r2SCAN ΔSCF on r2SCAN+rVV10 geometries gives a surface Ru atom (bonded to 9 Ru, and to Br and Ti of the adsorbate; 1.2 Å below the adsorbate-free surface's top heavy atom; one of 2 alike) beside reacted TiBr4 (split into Br3Ti (on O and Ru) and Br (on Ru)) on O-precovered Ru(0001) (0.25 ML, hcp sites, 2×2) (coverage 0.99 × 10¹⁴ cm⁻²) (remark: its lab check passed, but had no case like this; other products may be lower) a core-level Ru 3d5/2 binding energy (from the Fermi level, calibrated to one measured line) of 279.69 eV, a core-level Ru 3d5/2 binding-energy shift (relative to the substrate's own line) of -0.31 eV, an initial-state part of the Ru 3d5/2 shift (relative to the substrate's own line) of -0.26 eV and a final-state (screening) part of the Ru 3d5/2 shift (relative to the substrate's own line) of -0.05 eV.